Q: What does DFT-HSE06 give for LiNbO3-type NiPbO3?
A: The computed energy gap is 1.03 eV.